Calculated properties

PBEsol ΔSCF on r²SCAN+rVV10 geometries run on dehydrated amorphous SiO₂ surface exposing strained silicon atoms and bearing 1.4 free OH groups per square nanometer, C atom (bonded to 3 H and C; 2.2 Å above the adsorbate-free surface's top heavy atom) of intact adsorbed iPrOH, θ = 0.69 nm⁻² (remark: its lab check passed, but had no case like this; one small patch, and a learned potential made the glass; the surface is metastable, as it has a lower form; at best metastable, as a reacted form is lower) finished: core-level C 1s binding energy (from the vacuum level of the adsorbate-free surface, calibrated to one measured line) = 291.93 eV